Calculated properties

amorphous HfO2 with 6.7 OH per 100 Å² of surface, reaction [C4H9S]* + GaMe3 → Me* + [C4H9S]GaMe2 (GaMe3 = trimethylgallium) at a full inhibitor layer of butanethiol (bound by BuSH + OH* → C4H9S* + H2O; 3.3 per nm²), 10 Pa gas pressure, 1.19 nm² cell; transition-state theory on optB88-vdW//r2SCAN+rVV10 (remark: not checked against measurements; from a constrained structure, not a true saddle; one patch of a glass that a learned potential made; the products lie above the transition state; with estimated vibrations); decadic logarithm of the rate coefficient in s⁻¹ for reaction out of the adsorbed state at 250 °C 1.2
bare Cu(111), reaction Ru(PhEt)(Et-chd) → Ru(PhEt)* + Et-chd* (Ru(PhEt)(Et-chd) = (1-ethyl-1,4-cyclohexadiene)(ethylbenzene)ruthenium) at a full inhibitor layer of pyridine (bound by pyridine → C5H4N* + ½ H2; 4.7 per nm²), 1.48 nm² cell, gas at 10 Pa; transition-state theory on rev-vdW-DF2//r2SCAN+rVV10 (remark: not checked against measurements; a surface atom is drawn up, over an unknown barrier; from a constrained structure, not a true saddle; its electronic state is in doubt; with estimated vibrations); decadic logarithm of the rate coefficient in s⁻¹ for reaction out of the adsorbed state at 250 °C -21.2
amorphous SiO2 with 4.1 OH per 100 Å² of surface, reaction O-H* + SiH2I2 → O-SiHI2* + H2 at a full inhibitor layer of (dimethylamino)trimethylsilane (bound by SiMe3(NMe2) + H* → SiC3H9* + C2H7N; 2.8 per nm²), less one molecule per cell,, 10 Pa gas pressure, 1.45 nm² cell; transition-state theory on optB88-vdW//r2SCAN+rVV10 (remark: not checked against measurements; a higher saddle may lie on the way; an unconfirmed saddle; one patch of a glass that a learned potential made; the slab has a lower form; with estimated vibrations); decadic logarithm of the rate coefficient in s⁻¹ for reaction out of the adsorbed state at 400 °C -1.5